Crystal	Space group	System	Method	Remark	Result
SrRhGa6	P4/mmm	-	r2SCAN+SOC	-	density of states N(E) averaged over approximately EF ± 0.4 eV 0.320 states/eV per atom
Ti5Ga11	P4mm	-	rMS-RPBEl	-	density of states N(E) averaged over approximately EF ± 0.4 eV 0.382 states/eV per atom
WRh2Co	Amm2	copper dopant on a cobalt site (Cu(Co)), 1 out of 8	PBEsol	-	density of states N(E) averaged over approximately EF ± 0.4 eV 0.722 states/eV per atom; spin polarisation in the vicinity of the Fermi level -3.99 %; M_tot per cell 3.841 Bohr magnetons; highest spin moment of any atom 0.679 Bohr magnetons
Cu4Zn5	I4/mmm	-	SOGGA	-	density of states N(E) averaged over approximately EF ± 0.4 eV 0.240 states/eV per atom
L12 MnNi3	Pm-3m	Be substituting for Ni, 1 in 24	PBEsol	-	density of states N(E) averaged over approximately EF ± 0.4 eV 1.068 states/eV per atom; spin polarisation in the vicinity of the Fermi level 24.10 %; M_tot per cell 34.73 Bohr magnetons; highest spin moment of any atom 3.064 Bohr magnetons
UCo4B	P6/mmm	Ta substituting for U (18-fold site), 1 in 6	PBEsol	doubtful	density of states N(E) averaged over approximately EF ± 0.4 eV 1.177 states/eV per atom; spin polarisation in the vicinity of the Fermi level -27.18 %; M_tot per cell 5.315 Bohr magnetons; highest spin moment of any atom 0.990 Bohr magnetons
Sc8C3O	R-3m	molybdenum dopant on a scandium site (Mo(Sc)) (next to 3 C), 1 out of 16	LDA	-	density of states N(E) averaged over approximately EF ± 0.4 eV 0.745 states/eV per atom
Pd2CuAs	Fm-3m	neutral Pd-on-As antisite, 32-atom cell	vdW-DF3-opt2	-	density of states N(E) averaged over approximately EF ± 0.4 eV 0.502 states/eV per atom
PtNi6	R-3	-	r²SCAN	-	density of states N(E) averaged over approximately EF ± 0.4 eV 1.154 states/eV per atom; spin polarisation in the vicinity of the Fermi level -75.11 %; highest spin moment of any atom 0.821 Bohr magnetons
TiHfZrTaSe8	P2/m	-	HSE06+D3(BJ)	-	density of states N(E) averaged over approximately EF ± 0.4 eV 0.250 states/eV per atom; mixing energy relative to TiHf2TaSe8 and TiZr2TaSe8 in the P2/m structure 0.254 meV atom⁻¹
MoTlO4	Cmmm	-	AM05	doubtful: it relaxed to a cell whose proportions differ from the given one's by over 8%	density of states N(E) averaged over approximately EF ± 0.4 eV 0.330 states/eV per atom; highest spin moment of any atom 0.000 Bohr magnetons
ordered Hf0.2Ti0.8C	C2/m	neutral titanium vacancy (V(Ti)) (site 2 of 2), supercell size: 30 atoms	EV93	-	density of states N(E) averaged over approximately EF ± 0.4 eV 0.278 states/eV per atom
Ba2Ag4Sn3Bi	P-4m2	antimony dopant on a tin site (Sb(Sn)) (4-fold site), 1 out of 12	PBEsol	-	density of states N(E) averaged over approximately EF ± 0.4 eV 0.446 states/eV per atom
Y3Mn3S8	R-3m	nickel dopant on a manganese site (Ni(Mn)) (4-fold site), 1 out of 6	PBEsol	not the ground state; doubtful	density of states N(E) averaged over approximately EF ± 0.4 eV 0.327 states/eV per atom; spin polarisation in the vicinity of the Fermi level 11.45 %; M_tot per cell 23.11 Bohr magnetons
Hf3S2SeTe3	Cm	-	LDA	-	density of states N(E) averaged over approximately EF ± 0.4 eV 0.208 states/eV per atom
Hf3P	Cmcm	-	r²SCAN	-	density of states N(E) averaged over approximately EF ± 0.4 eV 0.575 states/eV per atom